pristine Ag(111), ordered monolayer of the alkyne C10H18 (R-C≡CH → RCC* + ½ H2, R = octyl), 3.97 molecules/nm², 2 per cell | rev-vdW-DF2 (remark: this kind of calculation missed its lab check; such tilts were far too large) | average chain tilt angle with respect to the surface normal 48 degrees
pristine (110) surface of rutile GeO2, ordered monolayer of the thiol C18H38S (R-SH → RS* + H*, R = octadecyl, H* on a surface anion), 3.74 molecules/nm², 2 per cell | rev-vdW-DF2 (remark: this kind of calculation missed its lab check; sensitive to the slab's thickness; such tilts were far too large) | average chain tilt angle with respect to the surface normal 50.5 degrees
pristine Ni(111), ordered monolayer of the carboxylic acid C13H10O2 (R-COOH → RCOO* + ½ H2, R = biphenyl-4-yl), 3.85 molecules/nm², 2 per cell | rev-vdW-DF2 (remark: this kind of calculation missed its lab check; such tilts were far too large) | average chain tilt angle with respect to the surface normal 29 degrees
unpassivated (10-10) face of wurtzite ZnO, ordered monolayer of the phosphonic acid C11H25O3P (R-PO(OH)2 → RPO3H* + H*, R = undecyl, H* on a surface anion), 2.39 molecules/nm², 2 per cell | rev-vdW-DF2 (remark: this kind of calculation missed its lab check; such tilts were far too large; protons moved, so the layer isn't quite the equation's product) | average chain tilt angle with respect to the surface normal 63 degrees
pristine Cu(100), ordered monolayer of the alkyne C8H6 (R-C≡CH → RCC* + ½ H2, R = phenyl), 4.51 molecules/nm², 2 per cell | rev-vdW-DF2 (remark: this kind of calculation missed its lab check; such tilts were far too large) | average chain tilt angle with respect to the surface normal 24.5 degrees
hydroxylated (001) surface of monoclinic HfO2, with 7.6 bridging OH per square nanometre, ordered monolayer of the silanetriol C10H7F17O3Si (O-H* + R-Si(OH)3 → O-Si(OH)2R* + H2O, R = 1H,1H,2H,2H-perfluorodecyl), 2.53 molecules/nm², 2 per cell | rev-vdW-DF2 (remark: this kind of calculation missed its lab check; such tilts were far too large; the silanes aren't cross-linked) | average chain tilt angle with respect to the surface normal 46.5 degrees
bare hexagonal La2O3(0001), ordered monolayer of the alcohol C8H18O (R-OH → RO* + H*, R = octyl, H* on a surface anion), 3.74 molecules/nm², 2 per cell | rev-vdW-DF2 (remark: this kind of calculation missed its lab check; such tilts were far too large; includes a rearrangement of the surface) | average chain tilt angle with respect to the surface normal 51 degrees
pristine Ru(0001), ordered monolayer of the carboxylic acid C7HF5O2 (R-COOH → RCOO* + ½ H2, R = pentafluorophenyl), 3.17 molecules/nm², 2 per cell | rev-vdW-DF2 (remark: this kind of calculation missed its lab check; such tilts were far too large) | average chain tilt angle with respect to the surface normal 5 degrees
bare NiAl(110), ordered monolayer of the phosphonic acid C6H7O3P (R-PO(OH)2 → RPO3* + H2, R = phenyl), 3.46 molecules per nm², 2 per cell | rev-vdW-DF2 (remark: this kind of calculation missed its lab check; such tilts were far too large; the molecules pull a cation off the surface, and may etch it) | average chain tilt angle with respect to the surface normal 26.5 degrees
pristine Rh(111), ordered monolayer of the amine C12H27N (R-NH2 → RNH2*, R = dodecyl), 4.6 molecules/nm², 2 per cell | rev-vdW-DF2 (remark: this kind of calculation missed its lab check; such tilts were far too large) | average chain tilt angle with respect to the surface normal 36 degrees
pristine Ir(111), ordered monolayer of the thiol C7H8S (R-SH → RS* + ½ H2, R = benzyl), 5.24 molecules/nm², 2 per cell | rev-vdW-DF2 (remark: this kind of calculation missed its lab check; such tilts were far too large) | average chain tilt angle with respect to the surface normal 12.5 degrees
pristine (110) surface of rutile SnO2, ordered monolayer of the alcohol C8H18O (R-OH → RO* + H*, R = octyl, H* on a surface anion), 3.11 molecules/nm², 2 per cell | rev-vdW-DF2 (remark: this kind of calculation missed its lab check; sensitive to the slab's thickness; such tilts were far too large) | average chain tilt angle with respect to the surface normal 59.5 degrees
clean AlN(10-10), ordered monolayer of the carboxylic acid C7HF5O2 (R-COOH → RCOO* + H*, R = pentafluorophenyl, H* on a surface anion), 4.32 molecules/nm², 2 per cell | rev-vdW-DF2 (remark: this kind of calculation missed its lab check; such tilts were far too large) | average chain tilt angle with respect to the surface normal 21.5 degrees
pristine (110) surface of rutile TiO2, ordered monolayer of the carboxylic acid C13H10O2 (R-COOH → RCOO* + H*, R = biphenyl-4-yl, H* on a surface anion), 3.49 molecules/nm², 2 per cell | rev-vdW-DF2 (remark: this kind of calculation missed its lab check; sensitive to the slab's thickness; such tilts were far too large) | average chain tilt angle with respect to the surface normal 37 degrees
pristine Al(111), ordered monolayer of the phosphonic acid C4H11O3P (R-PO(OH)2 → RPO3H* + ½ H2, R = butyl), 4.15 molecules/nm², 2 per cell | rev-vdW-DF2 (remark: this kind of calculation missed its lab check; such tilts were far too large) | average chain tilt angle with respect to the surface normal 41.5 degrees
clean RuAl(110), ordered monolayer of the sulfonic acid C6H6O3S (R-SO3H → RSO3* + ½ H2, R = phenyl), 3.19 molecules/nm², 2 per cell | rev-vdW-DF2 (remark: this kind of calculation missed its lab check; r2SCAN+rVV10's magnetism here may be an artefact; such tilts were far too large; a ring has leant over, and binds through its carbons) | average chain tilt angle with respect to the surface normal 47.5 degrees
clean Ta-terminated θ-TaN(0001), ordered monolayer of the phosphonic acid C6H7O3P (R-PO(OH)2 → RPO3H* + ½ H2, R = phenyl), 4.48 molecules/nm², 2 per cell | rev-vdW-DF2 (remark: this kind of calculation missed its lab check; such tilts were far too large; a packing with broken molecules is lower, so the layer may not last) | average chain tilt angle with respect to the surface normal 3 degrees
clean GaN(10-10), ordered monolayer of the carboxylic acid C13H23F3O2 (R-COOH → RCOO* + H*, R = 12,12,12-trifluorododecyl, H* on a surface anion), 4.06 molecules/nm², 2 per cell | rev-vdW-DF2 (remark: this kind of calculation missed its lab check; such tilts were far too large) | average chain tilt angle with respect to the surface normal 42.5 degrees